Computed values

According to DFT-r2SCAN, a Zn atom (bonded to 4 O; 3.88 Å from the defect) at interstitial H (charge -1; as a hydroxyl; nearest metals Zn at 2.5 Å, Zn at 2.5 Å, Ga at 2.7 Å, In at 2.9 Å and Ga at 3.0 Å) in amorphous form of InGaZnO4 (remark: not checked against measurements; a learned potential made the glass; it may ionize in a larger cell; metals trap two of the electrons, and in HSE06 such forms are almost never as stable as charge +1; without the cell's charged background, about 0.2 eV higher per unit of positive charge; with the core hole its sign may differ) has a Zn 1s XPS binding energy shift (initial-state approximation) referenced to the mean of all Zn sites in the defect-free film of -0.11 eV and an initial-state Zn 1s core-level binding energy shift relative to the same atom in the defect-free structure of -0.02 eV.
At the rev-vdW-DF2//r2SCAN+rVV10 level, initially clean Cu(100) after adsorption of 7.9 O atoms per nm² (1.01 nm² slab cell) (remark: r2SCAN+rVV10 missed its lab check on level shifts) shows a vacuum level relative to the Fermi level of 5.48 eV and a change in work function from the unmodified surface of 0.72 eV.